DFT results

| Crystal | Symmetry | System | Functional | Total energy per atom referenced to zero strain [meV per atom] | Mean biaxial stress (tension positive) [GPa] |
|---|---|---|---|---|---|
| orthorhombic Cu₅AgPt₂ | Cmmm, no. 65 | +1.5% biaxial strain parallel to (010), zero out-of-plane strain | PBE | 6.395 | 4.774 |